Q: What does r2SCAN+rVV10 give for a surface O atom (bonded to Si, and to Mg of the adsorbate; 0.3 Å below the adsorbate-free surface's top heavy atom) beside the adsorbed product of the step O-Mg(EtCp)* + O3 → O-Mg(EtCpO3)* (earlier: Mg(EtCp)2 binds at O-H and loses EtCp as EtCpH) on SiO2(101) (α-cristobalite, single SiOH: 4.9 nm⁻²) (coverage 0.61 per nm²) (remark: the product may have lower forms)?
A: The bond length d(O-Si) is 1.58 Å and the substrate–adsorbate bond distance d(O–Mg) is 1.92 Å.